First-principles data

hexagonal MgAu2Ga [#194] was studied in r²SCAN+rVV10, where its shear modulus G equals 43 GPa and its Young's modulus (Y) equals 114 GPa.